According to r²SCAN, Ti diffusion along the Σ3 (110) twist grain boundary in bcc Mo (remark: this method missed its lab check) has a segregation energy from the Mo lattice interior, most stable bulk site as reference (negative = stable segregation) of 0.15 eV.